Computed values

formula  case  method  remark  result
HI on Me-amd-precovered Ir(111) (2.5 Me-amd/nm²)  1.61 nm² cell, Me-amd: N,N'-dimethylacetamidinate  rev-vdW-DF2  this method missed its lab check on clean surfaces  ΔE_ads (negative for stable adsorption) -0.63 eV
GaEt3 adsorbed on bare rutile SnO2(110)  coverage 0.78 per nm², intact  r²SCAN+rVV10  not checked against measurements; partly dissociated, with a bond stretched by over 18%; the gap nearly closes, so it's sensitive to the cell and method; depends on the slab's thickness; at best metastable, as a reacted form is lower in r2SCAN+rVV10  binding energy to the surface (negative if bound) -1.81 eV
Si-terminated HfSi(210) (lattice constants b < c < a) with adsorbed SiH2F2  -  RPBE//rev-vdW-DF2  the same calculation in rev-vdW-DF2 missed its lab check; some starts fell apart, so it may be short-lived  ΔE_ads (negative for stable adsorption) -0.69 eV; formation energy relative to HF(g), SiH4(g) and H2(g) -2.91 eV
atom of chlorine bound to the silicon-terminated (111) face of CoSi2 already covered with 6.3 iodine atoms per square nanometer  surface cell area 1.12 nm²  RPBE//rev-vdW-DF2  the same calculation in rev-vdW-DF2 missed its lab check on clean surfaces; the layer has a lower arrangement that the search missed  ΔE_ads (negative for stable adsorption) -2.36 eV; coverage-induced change in adsorption energy from the clean surface (positive if weaker) 0.39 eV
clean TaC(100) with adsorbed WF6  intact molecule, surface coverage 0.78 nm^-2  vdW-DF2  the same calculation in r2SCAN+rVV10 missed its lab check  binding energy to the surface (negative if bound) -2.79 eV
MoCl5 on the Si-terminated (110) surface of Mo3Si precovered with 17.7 Mo/nm²  surface cell area 1.35 nm²  rev-vdW-DF2  this method missed its lab check on clean surfaces; an adsorbed state may be short-lived; it may split as it lands  ΔE_ads (negative for stable adsorption) -8.12 eV
SiMe3Cl adsorbed on fluorinated rutile GeO2(110), with 5.6 terminal F and 5.6 bridging F per nm²  intact molecule, surface coverage 0.93 nm^-2  r²SCAN+rVV10  not checked against measurements; depends on the slab's thickness  binding energy to the surface (negative if bound) -0.43 eV
AlH(CH3)2 adsorbed on Al-terminated γ-TiAl(110) precovered with 4.4 N(CH3)2 per nm²  surface cell area 1.37 nm²  RPBE//rev-vdW-DF2  the same calculation in rev-vdW-DF2 missed its lab check on clean surfaces; the layer rearranges into a higher form than its reference, and a lower one may exist; an adsorbed state may be short-lived  ΔE_ads (negative for stable adsorption) 0.81 eV; coverage-induced change in adsorption energy from the clean surface (positive if weaker) 1.66 eV